When [Zn(H₂NSO₃)(H₂O)₅]⁺(aq) (octahedral, singlet, ligand bound by 1 amide N; ligand, in any protonation state: sulfamate) is calculated with B3LYP-D4/C-PCM with no outer waters, the bond length from Zn to the ligand's amide N is 2.209 Å, the shortest bond length from Zn to water is 2.124 Å and the longest bond length from Zn to water is 2.143 Å.